Calculated properties

r2SCAN gives AlGa2Zn5 [#55] a hyperbolic bandwidth of 0.00 eV and a mean interband ε″ (800–2500 nm) of 39.